Calculated properties

one Si atom replacing C in the vicinity of the SiO₂/4H-SiC(112̄0) interface (3.7 Å into the 4H-SiC from interface 2, at a site bonded to 4 Si) was studied in TASK (remark: one site in one model; a metastable level in HSE06; includes a wider rearrangement of the stack; not converged with the cell's size; its depth differs with its charge; the same calculation in HSE06 missed its lab check), where its Et − Ev (+2/+1), 4H-SiC equals 1.79 eV.

Within HSE, a missing O atom near the interface of Al₂O₃ with 4H-SiC(0001) (0.8 Å into the amorphous Al2O3 from interface 1, the Si face, (0001), of 4H-SiC against Al2O3, at a site bonded to 1 Al + 1 Si) (remark: one site in one model; includes a wider rearrangement of the stack; a lower structure may be missing; this method missed its lab check) is found to have an Et − Ev (+2/0), 4H-SiC of 1.13 eV, a +2/0 ionization level below the CBM of 4H-SiC of 2.01 eV, an Et − Ev (+2/0), a-Al₂O₃ of 2.82 eV and a trap depth below the conduction band of amorphous Al₂O₃, +2/0 transition of 2.62 eV.